DFT results

- tetragonal ordered CdSn0.5Ge0.5P2 [I-4, #82], O-for-P substitution (O_P): r²SCAN with HSE06 band edges (remark: further charges may be stable) E(+/−) - E_VBM 0.86 eV, E_CBM - E(+/−) 0.54 eV
- huntite-type HoAl3(BO3)4, Mg-for-Ho substitution (Mg_Ho): r²SCAN with HSE06 band edges (remark: further charges may be stable; 4f levels left out) E(0/−) - E_VBM 1.39 eV, E_CBM - E(0/−) 6.14 eV
- cubic BN [F-43m, #216], Mg-vacancy pair (Mg_B–V_B): r²SCAN (remark: Mg_B–v_B(+1) can rearrange into a lower defect; the host may rearrange around Mg_B–v_B(+1); Mg_B–v_B(0) can rearrange into a lower defect; Mg_B–v_B can rearrange into a lower defect) E(+/0) - E_VBM -0.04 eV
- tetragonal Ga2SiS [I-42d, #122], N-for-Si substitution (N_Si): r²SCAN with HSE06 band edges E(+/−) - E_VBM 1.40 eV, E_CBM - E(+/−) 0.72 eV
- orthorhombic Y2Mo3O12 [Pba2, #32], Mg-for-Y substitution (Mg_Y), site 4c at 0.19 0.5 0.47: HSE06 E(+/−) - E_VBM 1.32 eV, E_CBM - E(+/−) 3.71 eV
- rhombohedral K4Er3ScO8 [R-3m, #166], F-for-O substitution (F_O), site 18h at 0.16 0.84 0.56: r²SCAN with HSE06 band edges (remark: further charges may be stable; 4f levels left out) E(+/0) - E_VBM 4.76 eV, E_CBM - E(+/0) 0.74 eV
- orthorhombic SrSnS3 [Pnma, #62], S self-interstitial (S_i): r²SCAN with HSE06 band edges E(2+/0) - E_VBM 0.60 eV, E_CBM - E(2+/0) 1.01 eV
- Cu2Al2Se3S [C2], F on Se's site, site 2a at 0 0.73 0: r²SCAN with HSE06 band edges E(+/−) - E_VBM 1.86 eV, E_CBM - E(+/−) 0.60 eV
- Sr2ScTaO6 [P21/c], N on O's site, site 4e at 0.32 0.23 0.03: HSE06 E(3+/2+) - E_VBM 0.93 eV, E_CBM - E(3+/2+) 4.17 eV, E(2+/0) - E_VBM 1.78 eV, E_CBM - E(2+/0) 3.31 eV, E(0/−) - E_VBM 1.94 eV, E_CBM - E(0/−) 3.16 eV
- monoclinic BaSi(PO4)2 [C2/m, #12], Cl-for-O substitution (Cl_O), site 4i at 0.32 0 0.88: r²SCAN with HSE06 band edges E(+/−) - E_VBM 4.20 eV, E_CBM - E(+/−) 3.19 eV
- LiNbO2 [R3m], O vacancy, site 3a at 0 0 0.59: r²SCAN with HSE06 band edges E(0/−) - E_VBM 1.65 eV, E_CBM - E(0/−) 0.80 eV, E(−/2−) - E_VBM 2.12 eV, E_CBM - E(−/2−) 0.33 eV
- PdSeO4 [C2/c], Pd vacancy: HSE06 (remark: further charges may be stable) E(−/2−) - E_VBM 1.69 eV, E_CBM - E(−/2−) 1.62 eV